r2SCAN+D3(BJ)-ATM run on BaCdCu in P6̄m2, hexagonal finished: ρ0λ within the basal plane = 13.67 10⁻¹⁶ Ω m², out-of-plane (c-axis) ρλ product = 18.25 10⁻¹⁶ Ω m²
r²SCAN run on Pd in Fm3̄m, cubic, +0.75% biaxial strain parallel to (111) finished: ρ0λ within the basal plane = 4.691 10⁻¹⁶ Ω m², out-of-plane (c-axis) ρλ product = 4.097 10⁻¹⁶ Ω m², strain energy = 1.272 meV per atom, mean in-plane stress σ∥ (positive = tensile) = 1.818 GPa
r²SCAN run on CdAg in P4/nmm, tetragonal, lattice fixed to that of AuAg finished: ρ0λ within the basal plane = 8.453 10⁻¹⁶ Ω m², out-of-plane (c-axis) ρλ product = 9.341 10⁻¹⁶ Ω m²
GGA-PBEsol run on VTa₃ in P4/mmm, tetragonal finished: ρ0λ within the basal plane = 4.107 10⁻¹⁶ Ω m², out-of-plane (c-axis) ρλ product = 4.021 10⁻¹⁶ Ω m²
GGA-PBEsol run on HfPtZn4 in P6/mmm finished: ρ0λ within the basal plane = 18.89 10⁻¹⁶ Ω m², out-of-plane (c-axis) ρλ product = 12.85 10⁻¹⁶ Ω m², isotropic Poisson ratio (VRH) = 0.314, polycrystalline longitudinal sound velocity = 4.387 km/s, transverse sound velocity vt of the polycrystalline aggregate = 2.284 km/s, Debye temperature derived from elastic moduli = 309.3 K
GGA-PBEsol run on Ag₂CuIn in P4/mmm, tetragonal finished: ρ0λ within the basal plane = 8.383 10⁻¹⁶ Ω m², out-of-plane (c-axis) ρλ product = 9.361 10⁻¹⁶ Ω m², isotropic Poisson ratio (VRH) = 0.391
GGA-PBEsol run on HfTaAg in P4/nmm, tetragonal finished: ρ0λ within the basal plane = 8.092 10⁻¹⁶ Ω m², out-of-plane (c-axis) ρλ product = 17.34 10⁻¹⁶ Ω m², isotropic Poisson ratio (VRH) = 0.319, polycrystalline longitudinal sound velocity = 4.080 km/s, transverse sound velocity vt of the polycrystalline aggregate = 2.103 km/s, Debye temperature derived from elastic moduli = 265.8 K
r²SCAN run on V₂AlC in R3m, rhombohedral finished: ρ0λ within the basal plane = 8.292 10⁻¹⁶ Ω m², out-of-plane (c-axis) ρλ product = 31.36 10⁻¹⁶ Ω m²
r²SCAN run on rock-salt LaO in Fm-3m, +1.5% biaxial strain in the (001) plane finished: ρ0λ within the basal plane = 8.959 10⁻¹⁶ Ω m², out-of-plane (c-axis) ρλ product = 8.666 10⁻¹⁶ Ω m², strain energy = 6.582 meV per atom, mean in-plane stress σ∥ (positive = tensile) = 3.949 GPa
BEEF-vdW run on HfZnAl₂ in I4/mmm, tetragonal, lattice fixed to that of TaZnAl₂ finished: ρ0λ within the basal plane = 9.704 10⁻¹⁶ Ω m², out-of-plane (c-axis) ρλ product = 9.190 10⁻¹⁶ Ω m²
GGA-PBEsol run on MgMo₂Rh₃ in P4/mmm, tetragonal finished: ρ0λ within the basal plane = 7.129 10⁻¹⁶ Ω m², out-of-plane (c-axis) ρλ product = 9.405 10⁻¹⁶ Ω m², isotropic Poisson ratio (VRH) = 0.271, polycrystalline longitudinal sound velocity = 5.968 km/s, transverse sound velocity vt of the polycrystalline aggregate = 3.347 km/s, Debye temperature derived from elastic moduli = 455.4 K
r²SCAN run on ZrCuAl₂ in P4/mmm, tetragonal finished: ρ0λ within the basal plane = 16.96 10⁻¹⁶ Ω m², out-of-plane (c-axis) ρλ product = 11.03 10⁻¹⁶ Ω m²
GGA-PBEsol run on Ta2CO in P3m1, on the lattice of Ta2CN finished: ρ0λ within the basal plane = 39.63 10⁻¹⁶ Ω m², out-of-plane (c-axis) ρλ product = 53.46 10⁻¹⁶ Ω m²
GGA-PBEsol run on Sr₂Au₃Sn in R3̄m, rhombohedral finished: ρ0λ within the basal plane = 17.36 10⁻¹⁶ Ω m², out-of-plane (c-axis) ρλ product = 11.05 10⁻¹⁶ Ω m², isotropic Poisson ratio (VRH) = 0.326, polycrystalline longitudinal sound velocity = 3.217 km/s, transverse sound velocity vt of the polycrystalline aggregate = 1.635 km/s, Debye temperature derived from elastic moduli = 190.8 K
r²SCAN run on V₂CuC in R3̄m, rhombohedral finished: ρ0λ within the basal plane = 9.176 10⁻¹⁶ Ω m², out-of-plane (c-axis) ρλ product = 10.70 10⁻¹⁶ Ω m²
LDA run on TiNiAl₂ in P4/mmm, tetragonal finished: ρ0λ within the basal plane = 11.24 10⁻¹⁶ Ω m², out-of-plane (c-axis) ρλ product = 13.68 10⁻¹⁶ Ω m²
r²SCAN run on HfTiMo2 in P4/mmm finished: ρ0λ within the basal plane = 4.913 10⁻¹⁶ Ω m², out-of-plane (c-axis) ρλ product = 5.115 10⁻¹⁶ Ω m²
GGA-PBEsol run on Sc₃ZnGa₂ in P4/mmm, tetragonal finished: ρ0λ within the basal plane = 16.04 10⁻¹⁶ Ω m², out-of-plane (c-axis) ρλ product = 31.73 10⁻¹⁶ Ω m², isotropic Poisson ratio (VRH) = 0.270, polycrystalline longitudinal sound velocity = 5.312 km/s, transverse sound velocity vt of the polycrystalline aggregate = 2.982 km/s, Debye temperature derived from elastic moduli = 376.6 K
GGA-PBEsol run on LaCu2P2 in I4/mmm finished: ρ0λ within the basal plane = 23.47 10⁻¹⁶ Ω m², out-of-plane (c-axis) ρλ product = 10.25 10⁻¹⁶ Ω m², isotropic Poisson ratio (VRH) = 0.297, polycrystalline longitudinal sound velocity = 5.198 km/s, transverse sound velocity vt of the polycrystalline aggregate = 2.794 km/s, Debye temperature derived from elastic moduli = 366.0 K
GGA-PBEsol run on CaPtZn2 in P4/mmm finished: ρ0λ within the basal plane = 10.46 10⁻¹⁶ Ω m², out-of-plane (c-axis) ρλ product = 9.485 10⁻¹⁶ Ω m², isotropic Poisson ratio (VRH) = 0.347, polycrystalline longitudinal sound velocity = 3.722 km/s, transverse sound velocity vt of the polycrystalline aggregate = 1.803 km/s, Debye temperature derived from elastic moduli = 232.6 K
GGA-PBEsol run on Cu₂GaZn₃ in P4̄m2, tetragonal finished: ρ0λ within the basal plane = 7.231 10⁻¹⁶ Ω m², out-of-plane (c-axis) ρλ product = 7.592 10⁻¹⁶ Ω m², isotropic Poisson ratio (VRH) = 0.386, polycrystalline longitudinal sound velocity = 4.178 km/s, transverse sound velocity vt of the polycrystalline aggregate = 1.801 km/s, Debye temperature derived from elastic moduli = 244.4 K
GGA-PBEsol run on ordered TiNiGe₀.₅Si₀.₅ in P4mm, tetragonal finished: ρ0λ within the basal plane = 29.90 10⁻¹⁶ Ω m², out-of-plane (c-axis) ρλ product = 23.15 10⁻¹⁶ Ω m², isotropic Poisson ratio (VRH) = 0.279, polycrystalline longitudinal sound velocity = 6.680 km/s, transverse sound velocity vt of the polycrystalline aggregate = 3.701 km/s, Debye temperature derived from elastic moduli = 517.2 K
r2SCAN+rVV10 run on MoNbAl₂ in P4/mmm, tetragonal finished: ρ0λ within the basal plane = 7.633 10⁻¹⁶ Ω m², out-of-plane (c-axis) ρλ product = 8.749 10⁻¹⁶ Ω m²
LDA run on HfTi₂ in P6/mmm, hexagonal finished: ρ0λ within the basal plane = 11.12 10⁻¹⁶ Ω m², out-of-plane (c-axis) ρλ product = 16.09 10⁻¹⁶ Ω m²